Computed values

Compound, Symmetry, System, Functional, Remark, Result
an isolated pair of neutral Cl and Sr atoms, -, "lowest electronic state found, classical scattering by the repulsive part of the potential, by centre-of-mass energy", scalar-relativistic CCSD(T), not checked against measurements, σMT(E = 100 eV) 4.30 Å²; σMT(E = 300 eV) 2.49 Å²; σMT(E = 1000 eV) 1.18 Å²; σMT(E = 3000 eV) 0.562 Å²
gas-phase reaction AlMe2(OiPr) → AlMe(OiPr) + Me, -, -, a collision-limit estimate on PBE0-D3(BJ), not checked against measurements, "maximum possible log10 k∞ at 200 °C, k∞ in s⁻¹ -18.6; maximum possible log10 k∞ at 300 °C, k∞ in s⁻¹ -12.2; maximum possible log10 k∞ at 400 °C, k∞ in s⁻¹ -7.7"
bixbyite In2O3, Ia-3, "Nb on In's site, on the 24d site with 6 O neighbours at a mean 2.19 Å, in the growth that favours it most, with chemical potentials relative to the elements of -2.75 eV for Nb and -0.02 eV for In", r²SCAN with HSE06 band edges + a hydrogenic model with r²SCAN's band mass, not checked against measurements, defect formation energy at the valence band maximum (q = +1) -3.02 eV; defect formation energy at the valence band maximum (q = 0) -0.44 eV
an isolated pair of neutral Ni and Os atoms, -, "lowest electronic state found, head-on collision, by centre-of-mass energy", scalar-relativistic Hartree-Fock, "not checked against measurements; lacks spin-orbit coupling, which matters here", minimum internuclear distance at a collision energy of 3 eV 1.931 angstrom; minimum internuclear distance at a collision energy of 10 eV 1.641 angstrom; minimum internuclear distance at a collision energy of 30 eV 1.355 angstrom; minimum internuclear distance at a collision energy of 100 eV 1.077 angstrom
amorphous InGaZnO4 (cooled at 270 K/ps), -, "O atom (bonded to 2 In and 1 Ga; to 3 In and 1 Ga without the defect; 2.29 Å from the defect) at an O vacancy (charge 0; the missing O was bonded to 1 In and 2 Ga; nearest metals Ga at 1.7 Å, In at 2.0 Å, Ga at 2.1 Å, Ga at 3.0 Å and Zn at 3.3 Å)", LAK on r²SCAN geometries, such values missed their lab check; a learned potential made the glass, ¹⁷O quadrupole coupling constant (C_Q) 3.88 MHz
clean monoclinic ZrO2(-111) surface, -, "etch step PF3(g) → F (on 1 Zr) + PF2 (on 1 O and 2 Zr) (PF3 breaking its P-F bond), simulation cell of 1.33 nm²", r²SCAN+rVV10, the path starts from an adduct, ZPE correction to the reactant adsorption energy 0.04 eV
short-circuited Cu(111)/HfO2(001)/Cu(111) capacitor with a polar Pca2_1 film, -, "film: 8 cation layers, single domain, electrodes: FCC Cu strained to film, interfaces: abrupt, polarization reference: cubic fluorite", PBEsol on r²SCAN+rVV10 geometries, the same calculation in r2SCAN+rVV10 missed its lab check; the electrode is strained by up to 5.3%; includes any change in the interface's bonding, switching-induced shift of the electron injection barrier (P away from minus toward the electrode) -0.22 eV
interstitial C at the coincidence interface of C54 TiSi2(001) with two sheets of graphene, -, "one solute atom per 0.59 nm², matched at 1:4 surface cells, rotated by 0.1°, graphene strained by -2.8% and -3.4%, with a the shortest axis and c the longest", rev-vdW-DF2, "the same calculation in r2SCAN missed its lab check; an idealized interface, with no sites tried inside the graphene", "change in ideal work of separation per segregant atom, Rice-Wang thermodynamic model, segregant on the TiSi2 fracture surface (negative if embrittling) -0.30 eV"
gaseous ReH3⁺, -, "quartet, cation of: rhenium trihydride", ωB97X-D3(BJ), -, Re–H distance (center to ligand) 1.625 angstrom; narrowest H–Re–H angle 94 degrees; largest hydrogen–rhenium–hydrogen bond angle 95 degrees
SiH4 adsorbed on Si-terminated C54-TiSi2(111) precovered with 3.7 N(CH3)2 per nm², -, 1.36 nm² cell, optB88-vdW//rev-vdW-DF2, the same calculation in rev-vdW-DF2 missed its lab check on clean surfaces; an adsorbed state may be short-lived; it may split as it lands, ΔE_ads (negative for stable adsorption) -0.32 eV
reaction MoOCl4(g) + 3 HCOOH(g) → Mo(s) + 3 CO2(g) + 4 HCl(g) + H2O(g), -, -, CCSD(T) with measured sublimation enthalpies, -, heat of reaction at 298 K (ΔH) -1.29 eV
gas-phase ion-pair formation e⁻ + Te(NH2)(NEtMe) → Te(NEtMe)⁺ + NH2⁻ + e⁻, -, -, CCSD(T)//ωB97X-D3(BJ), not checked against measurements; a ground state's spin is unsure, minimum energy thermochemically required for the reaction at 0 K 8.77 eV